Ta₂Co in No. 140, under uniaxial strain of -0.8% in the [001] direction by PBEsol+DMFT → calculated E_gap 0.0 eV [lab value: unstrained Ta2Co (C16, I4/mcm): band gap = 0 eV (a metal, no gap)]
SrCa3Ni4 in P3m1 by r2SCAN meta-GGA → calculated E_gap 0.0 eV
Mo2Si in P-31m, +1.5% biaxial strain in the (0001) plane by DFT (PBEsol) → calculated E_gap 0.0 eV
ordered Sr₀.₅Ca₀.₅O in No. 166, +2% (0001) biaxial strain, out-of-plane dimension fixed by DFT (PBEsol) → calculated E_gap 3.2 eV
Co₂Al₃ in No. 164 by HSE06 hybrid DFT → calculated E_gap 0.0 eV
KIrSe2 in R-3m by SCAN → calculated E_gap 1.3 eV
SnO₂ in No. 122 by DFT (PBEsol) → calculated E_gap 2.3 eV [lab value: SnO2 (tetragonal, P42/mnm): band gap = 3.6 eV]
SnSb in No. 53 by optB88-vdW → calculated E_gap 0.0 eV [lab value: SnSb (phase not stated): band gap = 0 eV (a metal, no gap)]